Formula, Space group, Case, Theory, Result
Pt2NiCuAl6, Cm, -, HSE06, density of electronic states g(E) within roughly 0.4 eV on either side of the Fermi level 0.166 states/eV per atom
MgZrNi2, P4/mmm, -, optPBE-vdW, density of electronic states g(E) within roughly 0.4 eV on either side of the Fermi level 0.757 states/eV per atom
A15 V3Al, -, "ruthenium dopant on an aluminum site, sublattice concentration 1/8", PBEsol, density of electronic states g(E) within roughly 0.4 eV on either side of the Fermi level 1.321 states/eV per atom; total spin moment m_s of the cell 0.000 Bohr magnetons; maximum site-projected spin moment 0.000 Bohr magnetons
Mg2SiO4, I41/amd, "As substituting for Mg, 1 in 8", r2SCAN, ΔE_sub 7.85 eV
ordered Zr0.75Ti0.25O2, Fmm2, "bismuth dopant on a zirconium site (4-fold site), sublattice concentration 1/6", r2SCAN, length of lattice vector a 7.327 Å; b-axis length 7.072 Å; lattice constant c 10.58 Å; average distance from the dopant site to its 4 nearest neighbors 2.180 Å; ΔV/V (per-atom volumes) 2.936 %
Cd4Hg3S5Se2, Cm, "chlorine dopant on a selenium site (next to 3 Cd and 1 Hg), sublattice concentration 1/6", HSE06, ΔE_sub 0.11 eV
Y2GaSi2, -, "(100)-cut slab, roughly 8 angstroms thick, using the ordered phase's crystallographic axes, outermost yttrium atoms replaced by lanthanum", r2SCAN, density of electronic states g(E) within roughly 0.2 eV on either side of the Fermi level 0.584 states/eV per atom
Ru2Pt2NiAl5, P4/mmm, -, PBEsol, elastic modulus C44 104.1 GPa; ν (Hill average) 0.315; longitudinal sound speed in the polycrystalline material 5.673 km/s; polycrystalline shear wave velocity 2.951 km/s; elastic Debye temperature θ_D 414.9 K
BaSrLa2CoTe2O12, R3, -, B3PW91, theoretical VBM–CBM gap 4.29 eV
V5MoFe4, P4/mmm, -, PBEsol+DMFT, largest persistent d-electron local moment in the paramagnet 1.011 Bohr magnetons; maximum instantaneous local moment of a d shell 1.971 Bohr magnetons; quasiparticle mass enhancement 2.070
Rb2NiCl5, I4mm, -, r2SCAN, calculated density 2.880 g cm⁻³; mean distance to the closest neighbouring atom 2.526 Å; length of lattice vector a 7.080 Å; lattice constant c 9.360 Å; mean separation ⟨d⟩ between rubidium and its 10 closest neighbors 3.461 Å
ZnCdHg4S2Se4, Cm, -, N12, compression modulus 52 GPa
Hf3RhCo2Al3, P-62m, -, MGGAC, density of electronic states g(E) within roughly 0.2 eV on either side of the Fermi level 0.598 states/eV per atom
YMn2B2, I4/mmm, "aluminum dopant on a boron site, sublattice concentration 1/10", PBEsol, density of electronic states g(E) within roughly 0.4 eV on either side of the Fermi level 0.796 states/eV per atom; spin polarization P close to the Fermi level 21.63 %; total spin moment m_s of the cell 10.81 Bohr magnetons; maximum site-projected spin moment 1.181 Bohr magnetons
Sc3PtGa2Al3, P-62m, "(10-10) surface, 11.5 Å film", PBEsol, density of electronic states g(E) within roughly 0.2 eV on either side of the Fermi level 0.651 states/eV per atom
LaNb2Al4, I4/mmm, "neutral niobium vacancy, supercell size: 28 atoms", r2SCAN+SOC, density of electronic states g(E) within roughly 0.4 eV on either side of the Fermi level 0.635 states/eV per atom